Compound & Symmetry & Theory & Result \\
\hline
Ba3 Sc1 Se3 Te2 & #193 & r2SCAN+rVV10 & density ρ 5.61 g/cc; energy relative to competing phases 6 meV per atom; cohesion energy 4.74 eV atom⁻¹; total DOS at the Fermi energy 0.16 per eV per atom \\
Ag1 La1 Pt1 Sn2 & #129 & PBEsol & net spin moment 0.00 μ_B/atom \\